- tetragonal NdCuSb<sub>2</sub> (P4/nmm): r2SCAN meta-GGA interband ε2 (3 eV) 17, interband ε2 (5 eV) 8.4